Formula  System  Method  Remark  Sb 3d binding energy minus that of antimony substituting for germanium in charge state +1 [eV]
germanium (Ge)  Sb–H defect pair (Sb_Ge–H_i), at the measured lattice, charge 0, atom: Sb with 4 Ge at 2.62 to 3.03 Å, part of the defect  HSE06 ΔSCF on r²SCAN geometries  such values missed their lab check, which had only other elements; one k-point can split like atoms by about 0.3 eV  -0.81